PdP2S6 [C2] was studied in r2SCAN+D3(BJ), where its enthalpy of formation equals -0.3 eV per atom.
Within PET-OMat-S+D3(BJ) (machine-learned potential), Hf₂S₃Se [P3̄m1, No. 164] is found to have an enthalpy of formation of -1.6 eV per atom.
Pb2CdS2Se [P1] was studied in optB88-vdW (remark: doubtful: it includes the strain energy of another functional's geometry), where its enthalpy of formation equals -0.7 eV per atom.
TiVZn₄ [P4/mmm, No. 123] was studied in PBEsol, where its enthalpy of formation equals -0.1 eV per atom.
Within LDA, vanadium(III) oxyfluoride [Pnma, No. 62] (remark: doubtful: it includes the strain energy of another functional's geometry) is found to have an enthalpy of formation of -2.8 eV per atom.
Sc₆GeTe₅ [C2/m, No. 12] was studied in PBEsol, where its enthalpy of formation equals -1.2 eV per atom.
Within r2SCAN+rVV10, a two-dimensional crystal of Cr₂PdTe₆ [P3̄1m, No. 162] (number of layers: 1) is found to have an enthalpy of formation of -0.2 eV per atom.
Ca₂Pd₃Ga [R3̄m, No. 166] was studied in r2SCAN, where its enthalpy of formation equals -0.8 eV per atom.